Computed values

Formula & Space group & Case & Theory & Remark & Result \\
\hline
Nb$_{14}$WFe & P4/mmm, tetragonal & neutral Fe$_{Nb}$ (site 2 of 5), 32-atom cell, μ$_i$ = μ$_i$(pure element) & r²SCAN & - & E$_{form}$ 0.45 eV \\
WMoTe4 & Cmm2 & - & HSE & - & calculated VBM–CBM gap 1.39 eV \\
Cd$_5$Zn$_3$S$_8$ & P3m1, trigonal & - & HSE & - & calculated largest energy gap near the Fermi level 2.287 eV; calculated HOMO-LUMO gap 2.287 eV \\
Ca$_6$Mg$_2$O & Fm$\bar{3}$m, cubic & (111) face, film thickness 17.5 Å & HSE & - & calculated VBM–CBM gap 0.00 eV \\
Hf4S3Se5 & P3m1 & P substituting for Se (site 4 of 5), 1 in 20 & HSE06+D3(BJ) & doubtful: a missing or small moment may come from starting with too little spin, or none & calculated largest energy gap near the Fermi level 0.775 eV; calculated HOMO-LUMO gap 0.000 eV; total spin magnetic moment of the cell 0.000 Bohr magnetons; maximum site-projected spin moment 0.000 Bohr magnetons \\
SrB$_2$NbO$_6$ & R$\bar{3}$, rhombohedral & neutral V$_{B}$, periodic cell with 30 atoms & r²SCAN & - & average outward displacement of the defect's nearest neighbors 0.364 Å; greatest distance moved by any host atom 0.391 Å \\
τ-MnAl & P4/mmm, tetragonal & - & PBEsol+DMFT & - & largest screened d-shell local moment in the paramagnetic phase 2.498 Bohr magnetons; largest instantaneous d-shell magnetic moment 2.921 Bohr magnetons \\
Pd$_5$CuIn$_2$ & Pbam, orthorhombic & neutral N$_{i}$, 32-atom cell, μ$_i$ = μ$_i$(pure element) & HSE & doubtful: it includes the strain energy of another functional's geometry & E$_{form}$ 3.05 eV \\